First-principles data

Ni₁₇Rh₂O₂₀ in P-1 by r²SCAN+U → net magnetic moment 0.05 μB/atom
Ag₈In₈AsTe₇S₇At in P1 by HSEsol → net magnetic moment 0.00 μB/atom
GaN in P4/nmm by r²SCAN+rVV10 → net magnetic moment 0.00 μB/atom
CaBi12BeTe21 in R3 by vdW-DF-cx → net magnetic moment 0.00 μB/atom
NiPd₃ in P4/nmm by r²SCAN → net magnetic moment 0.46 μB/atom
Mg3Al4As6S8Br2 in P-3m1 by r²SCAN+rVV10 → net magnetic moment 0.00 μB/atom
Li₂SrCa₃Mg₄Al₂N₈ in C2/m by r²SCAN → net magnetic moment 0.00 μB/atom
LaNd₃Ga₄O₁₂ in Pm by r²SCAN (remark: 4f moments left out) → net magnetic moment 0.00 μB/atom